Simulation summary

O-adsorbed Pd(111) (θ = 3.8 O/nm², initially adsorbate-free surface), cell area 0.79 nm² by r²SCAN+rVV10 (remark: from a provisional projection; its electronic state is in doubt; r2SCAN+rVV10's magnetism here may be an artefact) => average back-bond ICOHP to Pd before surface modification (bonds that stay intact, surface Pd that receives 1 added O) -0.91 eV, avg. ICOHP (Pd–Pd back bonds, intact), after modification, surface Pd bound to 1 added O -0.81 eV